Formula & System & Functional & Remark & Result \\
\hline
InGaZnO$_4$ in a low-density amorphous state at 5.53 g/cm³ & Zn atom (bonded to 4 O; 2.76 Å from the defect) at interstitial H (charge -1; as a hydroxyl; nearest metals Ga at 2.6 Å, Ga at 2.7 Å, Zn at 2.8 Å, In at 2.9 Å and In at 3.0 Å) & LAK on r2SCAN geometries & such values missed their lab check; a learned potential made the glass; metals trap two of the electrons, and in HSE06 such forms are almost never as stable as charge +1; includes a lasting rearrangement of the glass & ⁶⁷Zn quadrupolar coupling constant C_Q -25.1 MHz \\
amorphous phase of In-Ga-Zn-O with 1:1:2 cation stoichiometry & Zn atom (bonded to 4 O; 3.92 Å from the defect) at interstitial H (charge -1; as a hydroxyl; nearest metals Zn at 2.3 Å, Zn at 2.4 Å, In at 2.5 Å, Zn at 2.8 Å and Zn at 3.1 Å) & LAK on r2SCAN geometries & such values missed their lab check; a learned potential made the glass; metals trap two of the electrons, and in HSE06 such forms are almost never as stable as charge +1; the sign means little, as η is near 1 & ⁶⁷Zn quadrupolar coupling constant C_Q -17.2 MHz \\
amorphous In-Zn oxide (In:Zn = 1:2) & Zn atom (bonded to 4 O; 3.41 Å from the defect) at an O vacancy holding two H (charge 0; as two H on metals; the missing O was bonded to 2 In and 2 Zn; nearest metals Zn at 1.9 Å, In at 2.1 Å, In at 2.2 Å, Zn at 3.0 Å and Zn at 3.3 Å) & LAK on r2SCAN geometries & such values missed their lab check; a learned potential made the glass & ⁶⁷Zn quadrupolar coupling constant C_Q 27.7 MHz \\
amorphous phase of In-Ga-Zn-O with 1:1:4 cation stoichiometry & Zn atom (bonded to 4 O; 3.36 Å from the defect) at an O vacancy (charge +2; the missing O was bonded to 4 Zn; nearest metals Zn at 2.0 Å, Zn at 2.1 Å, Zn at 2.2 Å, Zn at 2.8 Å and Zn at 3.3 Å) & DFT-r2SCAN & such values missed their lab check; a learned potential made the glass & ⁶⁷Zn quadrupolar coupling constant C_Q 16.2 MHz; η (EFG) 0.08 \\
amorphous In-Ga-Zn oxide (In:Ga:Zn = 4:1:1) & Zn atom (bonded to 4 O at 1.92 to 2.08 Å), defect-free, quenched sample 3 & HSE06 on r2SCAN geometries & such values missed their lab check; a learned potential made the glass & ⁶⁷Zn quadrupolar coupling constant C_Q 23.7 MHz \\
amorphous In-Ga-Zn oxide (In:Ga:Zn = 2:1:1) & Zn atom (bonded to 4 O; 3.56 Å from the defect) at an O vacancy (charge +2; the missing O was bonded to 2 In, 1 Ga and 1 Zn; nearest metals Zn at 2.2 Å, Ga at 2.4 Å, In at 2.4 Å, In at 2.6 Å and Zn at 3.5 Å) & DFT-r2SCAN & such values missed their lab check; a learned potential made the glass & ⁶⁷Zn quadrupolar coupling constant C_Q -19.3 MHz; η (EFG) 0.56 \\
amorphous In-Zn oxide (In:Zn = 1:3) & Zn atom (bonded to 4 O; 2.62 Å from the defect) at interstitial H (charge +1; as a hydroxyl; nearest metals Zn at 2.5 Å, Zn at 2.5 Å, Zn at 2.6 Å, Zn at 2.6 Å and Zn at 2.6 Å) & HSE06 on r2SCAN geometries & such values missed their lab check; a learned potential made the glass; includes a lasting rearrangement of the glass & ⁶⁷Zn quadrupolar coupling constant C_Q 15.6 MHz \\
amorphous phase of In-Ga-Zn-O with 3:1:1 cation stoichiometry & Zn atom (bonded to 4 O; 2.75 Å from the defect) at an O vacancy (charge 0; the missing O was bonded to 2 In and 1 Zn; nearest metals In at 1.3 Å, In at 2.2 Å, Zn at 2.8 Å, Ga at 3.2 Å and In at 3.5 Å) & DFT-r2SCAN & such values missed their lab check; a learned potential made the glass; includes a lasting rearrangement of the glass & ⁶⁷Zn quadrupolar coupling constant C_Q -27.4 MHz; η (EFG) 0.24 \\